Simulation summary

| Crystal | Symmetry | System | Theory | Work function [eV] |
|---|---|---|---|---|
| VRh | Cmmm, #65 | (100) surface plane, 11.5 Å thick | r2SCAN+SOC | 4.58 |